Formula, Case, Functional, Remark, Result
Sc-doped wurtzite AlN with Sc on 8.33% of cation sites, "Al44Sc4N48 SQS (one configuration), (0001) film strained biaxially by +3%, homogeneous +P to -P or reverse switching through the layered hexagonal structure", HSE06 on r2SCAN+rVV10 geometries, -, calculated band gap (at the transition state) 3.96 eV
"Al0.67Sc0.33N:B (2.08 cat%), layered hexagonal structure with the layers fixed flat", "cell and ions relaxed to zero stress, single Al31Sc16BN48 SQS cell", PBEsol, the same calculation in HSE06 missed its lab check, calculated band gap (counting any defect levels) 1.44 eV
the 180° domain wall on (31-40) in wurtzite ZnO, "an IDB* with a kink every 3½ cells, whose step moves those kinks, at +3% biaxial strain across the polar axis", r2SCAN+rVV10, not checked against measurements; small changes of the gap are unreliable, "calculated band gap (of a single domain, on the supercell's k-mesh) 1.24 eV; calculated band gap (with the walls, on the supercell's k-mesh) 1.23 eV; valence band edge relative to a single domain's 0.02 eV; conduction band edge relative to a single domain's 0.01 eV"
monolayer GeS (SnS type), "+2% armchair strain, transverse lattice parameter fixed, optimized from a polar starting geometry", r2SCAN, not checked against measurements, calculated band gap 2.10 eV